| Crystal | System | Theory | Remark | Result |
|---|---|---|---|---|
| hafnon (hafnium(IV) silicate) | O vacancy defect adjacent to Hf-site Y (VO–YHf), charge 0, spin 1/2, about Cs symmetry, nucleus: O with 1 Si at 1.62 Å and 2 Hf at 2.13 to 2.29 Å, 1.62 Å from the atom with the most spin, mean of 2 alike | HSE06 | this charge is never the stable one | spin-up minus spin-down p occupation in the atom's PAW sphere 0.045 electrons |
| C on O's site with added H near the interface of amorphous HfO2 on amorphous In3GaZn2O8 | 0.5 Å into the amorphous In3GaZn2O8 from interface 1 | r2SCAN | one site in one model; one charge is only metastable; the glass itself may hold the carrier; the same calculation in HSE06 missed its lab check | Fermi level above the amorphous In3GaZn2O8 VBM at which charge states +2 and +1 have equal formation energy 1.27 eV; Fermi level above the amorphous In3GaZn2O8 VBM at which charge states +1 and 0 have equal formation energy 1.22 eV |